First-principles data

r²SCAN+rVV10 with HSE06 band edges run on triclinic HfZrO4(001) [baddeleyite (001)]/Cr2O3(01-12) interface finished: valence band offset ΔEv (positive if lower in Cr2O3) = -1.46 eV, conduction band offset ΔEc (positive if lower in Cr2O3) = -0.64 eV
DFT-HSE06 run on HgCdTe2(100) [zincblende (110)]/InGaSb2(100) [zincblende (110)] interface, fit 3 (remark: not checked against measurements) finished: valence band offset ΔEv (positive if lower in InGaSb2) = -0.61 eV, conduction band offset ΔEc (positive if lower in InGaSb2) = -0.27 eV